Computed values

Ga₄Sb₃P (P4̄3m) (-3% uniaxial strain parallel to [111]) was studied in CHGNet 0.3.0 (machine-learned potential), where its softest optical mode frequency at q = 0 (negative if unstable) equals 46.99 cm^-1. Within GGA-PBEsol, Er₂AsO₂ (I4/mmm) is found to have a mean atomic volume of 17 Å³ per atom. Ru₂IrSi₃ (P4/mmm) was studied in r²SCAN, where its softest optical mode frequency at q = 0 (negative if unstable) equals 83.85 cm^-1. Within GGA-PBEsol, In5AlP4As2 (P3m1) (+2.4% biaxial strain in the (0001) plane, other dimensions held) is found to have a strain energy Es of 13.66 meV/atom and a half-trace of the in-plane stress tensor (compression negative) of 3.407 GPa. Within LDA, Mg₅CdIr₄Ag₂ (I4/mmm) is found to have an electronic density of states near the Fermi level (within about 0.4 eV) of 0.393 states/eV per atom. Within SevenNet-l3i5 (machine-learned potential), BaPdZn2Si (I4mm) (+1.5% shear strain between [110] and [001]) (remark: without LO-TO splitting) is found to have a highest Γ-point phonon frequency of 227 cm^-1. NbTi₃Ge₂ (I4mm) was studied in GGA-PBEsol, where its mean atomic volume equals 16 Å³ per atom. TaNbSn (I4mm) was studied in r²SCAN, where its room-temperature resistivity equals 21 micro-ohm cm. RbScTe₂ (P6₃/mmc) ((0001) plane strained biaxially by +1.6%) was studied in r²SCAN, where its strain energy Es equals 3.510 meV/atom and its half-trace of the in-plane stress tensor (compression negative) equals 1.003 GPa. ScCu₃ (Fm3̄m) was studied in GGA-PBEsol, where its electronic density of states near the Fermi level (within about 0.2 eV) equals 0.637 states/eV per atom and its Fermi-surface average of vF equals 5.149 10⁵ m/s. In₂SnSe₅ (P1) was studied in PET-MAD-S 1.6 (machine-learned potential) (remark: without LO-TO splitting), where its highest Γ-point phonon frequency equals 251 cm^-1. Rb₂CdF₂Br₂ (I4/mmm) was studied in BEEF-vdW (remark: doubtful), where its orientationally averaged effective hole mass (harmonic average) equals 2.885 m₀. Within r2SCAN+SOC, WMoAgAl9 (P312) is found to have a mean atomic volume of 15 Å³ per atom. Within r²SCAN, 10H-zinc monosulfide ((112̄0) plane strained biaxially by -0.75%) is found to have a cell length c of 30.90 Å, a mass per unit volume of 4.170 g cm⁻³, a ⟨dNN⟩ of 2.324 Å, a shortest S nearest-neighbour distance of 2.323 Å, a longest S bond length in the first coordination shell of 2.331 Å and a lattice strain perpendicular to the (112̄0) planes of 0.633 %. As measured, unstrained ZnS (wurtzite 10H, P63mc) has a = 3.824, c = 31.2 Å. As measured, unstrained ZnS (α, hexagonal, P63mc) has a density of 3.98 g/cm³. CdSn₂O₂Br₂ (C2/m) was studied in rVV10, where its K0 equals 30 GPa. Within MS-B86bl, D022 NbAl3 (I4/mmm) (-1% uniaxial strain along [100]) is found to have an electronic density of states near the Fermi level (within about 0.2 eV) of 0.153 states/eV per atom, a Fermi-surface average of vF of 2.901 10⁵ m/s, a strain energy Es of 1.112 meV/atom and a longitudinal stress in uniaxial tension (+) or compression (−) of -2.145 GPa. W₄Nb₃Mo (Cm) was studied in SevenNet-l3i5 (machine-learned potential), where its polycrystalline shear wave velocity equals 2.091 km/s and its ΘD (elastic) equals 274.7 K. Within PET-OMAD-S (machine-learned potential), GaAl3PAs3 (Pm) is found to have a K0 of 70 GPa. Within SevenNet-l3i5 (machine-learned potential), ThIn₂F₆ (P6̄2m) is found to have a maximum zone-centre phonon frequency ω_max of the modelled cell of 448.9 cm^-1. Within GGA-PBEsol, Cu₂SiS₃ (Cmc2₁) ((010) plane strained biaxially by +2.25%) (remark: without LO-TO splitting) is found to have a highest Γ-point phonon frequency of 525 cm^-1. Within GGA-PBEsol, Sn₂Pb₃Se₆ (C2) (remark: without LO-TO splitting) is found to have a highest Γ-point phonon frequency of 159 cm^-1. Within optB86b-vdW, AlInGa4P4Sb2 (P1) (remark: doubtful) is found to have an orientationally averaged effective hole mass (harmonic average) of 0.145 m₀. Within MACE-MPA-0 (machine-learned potential), MgHf3O4 (Pm-3m) is found to have a speed of sound (longitudinal, polycrystalline) of 5.757 km/s, a polycrystalline shear wave velocity of 1.935 km/s and a ΘD (elastic) of 292.9 K. Ba₃HfTi₂O₉ (P3̄m1) was studied in r²SCAN, where its average high-frequency dielectric constant equals 5.346, its static refractive index n(0) averaged over directions equals 2.312 and its birefringence (ne − no) equals -0.006.